Calculated properties

formula & space group & case & method & result \\
\hline
Ba$_{2}$SbVO$_{6}$ & P4/mmm, No. 123 & spin-polarized, FM & LDA+U & spin polarization ratio near the Fermi energy 70.25 %; highest spin magnetic moment among all atomic sites 1.603 μB \\
SnPbTe$_{2}$ & Pmn2$_{1}$, No. 31 & - & rev-vdW-DF2 & atomic volume 33.6 Å^3/atom \\